r²SCAN predicts that NASICON-type CsZr2(PO4)3 has a mean on site force constant (Cs) of 46 N/m, a mean on site force constant (Zr) of 388 N/m, a mean on site force constant (P) of 1006 N/m and a mean on site force constant (O) of 344 N/m.
r2SCAN+U and HSE06 predicts that CaTi4O8 (No. 2) has a static dielectric constant of 23.7.
r²SCAN gives CaHf(AsO4)2 (No. 119) (evaluated at temperature T = 300 K) a median free path (heat carriers) of 36 nm, a median speed (heat carriers) of 3.3 km/s and a median lifetime (heat carriers) of 10 ps.
r2SCAN+rVV10 predicts that VO3 (No. 12) (remark: may be too low, without LO-TO splitting) has a highest phonon frequency of 1605 cm-1.
r²SCAN predicts that Cu2ZnSiTe2S2 (No. 42) (remark: signs depend on the cell's orientation) has a piezoelectric strain coefficient (d15) of 1.8 pC/N, a piezoelectric strain coefficient (d24) of 0.1 pC/N, a piezoelectric strain coefficient (d31) of 0.3 pC/N, a piezoelectric strain coefficient (d32) of -0.7 pC/N and a piezoelectric strain coefficient (d33) of 2.2 pC/N.
r²SCAN gives TaNiGa (F-43m) a highest phonon frequency of 305 cm-1, a highest longitudinal phonon frequency at gamma of 305 cm-1, a mean phonon frequency of 196 cm-1, a Debye temperature of the mean phonon frequency of 376 K, a widest phonon gap of 22 cm-1 and a zero point energy of 36.4 meV/atom.
r2SCAN+rVV10 and r2SCAN predicts that Ga2TeS2 (I41md) has a strongest Raman line of 214 cm-1, a strongest Raman line percent of area of 41, a strongest Raman line efficiency of 2200 ×10⁻⁹ per cm per sr, a total Raman efficiency of 5500 ×10⁻⁹ per cm per sr and a mean electronic permittivity of 6.01.
r2SCAN + spin-orbit coupling predicts that electrons in MgInAlF6 (P312) has a Seebeck coefficient at 300 K (doping 1e+18 per cm³) of -586 μV/K, a Seebeck coefficient at 300 K (doping 1e+19 per cm³) of -389 μV/K, a Seebeck coefficient at 300 K (doping 1e+20 per cm³) of -200 μV/K and a Seebeck coefficient at 300 K (doping 1e+21 per cm³) of -63 μV/K.